First-principles data

## amorphous In-Zn oxide (In:Zn = 2:1), In atom (bonded to 5 O; 3.20 Å from the defect) at an O vacancy holding one H (charge +1; as H on metal; the missing O was bonded to 3 In; nearest metals In at 2.0 Å, In at 2.3 Å, In at 2.4 Å, In at 3.1 Å and In at 3.2 Å)
HSE06 on r2SCAN geometries results
remark: such values missed their lab check, which had only other elements; a learned potential made the glass; the structure isn't a minimum in HSE06
¹¹⁵In quadrupolar coupling constant C_Q: 376 MHz

## amorphous In-Ga-Zn oxide (In:Ga:Zn = 4:1:1), In atom (bonded to 5 O; 3.19 Å from the defect) at an O vacancy holding two H (charge +2; as one H on metal and a hydroxyl; the missing O was bonded to 3 In; nearest metals In at 2.1 Å, In at 2.1 Å, In at 2.2 Å, In at 3.0 Å and In at 3.5 Å)
r2SCAN meta-GGA results
remark: such values missed their lab check, which had only other elements; a learned potential made the glass; the structure isn't a minimum in HSE06
¹¹⁵In quadrupolar coupling constant C_Q: 243 MHz
quadrupolar asymmetry: 0.59

## indium gallium oxide (amorphous, 2 In per 1 Ga), In atom (bonded to 6 O at 2.11 to 2.38 Å), defect-free quenched configuration #7
LAK on r2SCAN geometries results
remark: such values missed their lab check, which had only other elements; a learned potential made the glass
¹¹⁵In quadrupolar coupling constant C_Q: 273 MHz

## indium gallium oxide (amorphous, 3 In per 1 Ga), In atom (bonded to 5 O; 2.76 Å from the defect) at an O vacancy (charge 0; the missing O was bonded to 3 In and 1 Ga; nearest metals In at 1.5 Å, In at 2.4 Å, Ga at 2.5 Å, In at 2.6 Å and In at 2.8 Å)
r2SCAN meta-GGA results
remark: such values missed their lab check, which had only other elements; a learned potential made the glass; it may ionize in a larger cell; includes a lasting rearrangement of the glass; the sign means little, as η is near 1
¹¹⁵In quadrupolar coupling constant C_Q: -139 MHz
quadrupolar asymmetry: 0.98

## a-InGaZnO (In:Ga:Zn = 10:1:1), In atom (bonded to 5 O; to 6 O without the defect; 2.23 Å from the defect) at an O vacancy (charge +2; the missing O was bonded to 3 In and 1 Zn; nearest metals In at 2.0 Å, Zn at 2.2 Å, In at 2.2 Å, In at 2.9 Å and Zn at 3.1 Å)
HSE06 on r2SCAN geometries results
remark: such values missed their lab check, which had only other elements; a learned potential made the glass; includes a lasting rearrangement of the glass
¹¹⁵In quadrupolar coupling constant C_Q: 126 MHz

## amorphous InGaZnO4 of low density (4.75 g/cm³), In atom (bonded to 4 O; 3.55 Å from the defect) at an O vacancy (charge +2; the missing O was bonded to 1 In, 1 Ga and 2 Zn; nearest metals Zn at 1.9 Å, Ga at 2.2 Å, In at 2.6 Å, Zn at 2.7 Å and Zn at 3.0 Å)
LAK on r2SCAN geometries results
remark: such values missed their lab check, which had only other elements; a learned potential made the glass; includes a lasting rearrangement of the glass
¹¹⁵In quadrupolar coupling constant C_Q: -357 MHz